DFT results

compound, method, minimum distance from Zr to any other atom [Å]
m-zirconium(IV) oxide, r2SCAN, 2.056